AuCa [Cmcm] by PET-OMAD-S (machine-learned potential) -> lowest optical phonon at the zone centre (negative if imaginary) 42.60 cm⁻¹
BGaAl3As5 [Imm2] by SevenNet-0 (machine-learned potential) (remark: without LO-TO splitting) -> top optical phonon 592 cm⁻¹
NiAuPb2 [P-3m1], -3.6% (10-10) biaxial strain, out-of-plane dimension fixed by DFT (r2SCAN) -> density of states within about 0.2 eV of the Fermi level 0.507 states/eV per atom, mean Fermi velocity 7.600 10⁵ m/s, energy relative to the unstrained cell 37.98 meV/atom, mean in-plane stress, positive in tension -8.407 GPa
LuInB2O6 [R-3] by PET-OMAD-S (machine-learned potential) -> bulk modulus 136 GPa